Formula  Symmetry  Case  Functional  Largest spin moment on one atom [μB]
Ge4Si  I41/amd  neutral Si vacancy, 50-atom cell  hybrid DFT (HSE06)  0.117